Within rev-vdW-DF2, the next CO adsorbed on the (211) face of rhodium with an existing adlayer of 9.4 CO/nm² (1.07 nm² cell) is found to have a shortest bond from adsorbate C to surface Rh of 2.07 Å and a C-O bond length within the adsorbate of 1.19 Å.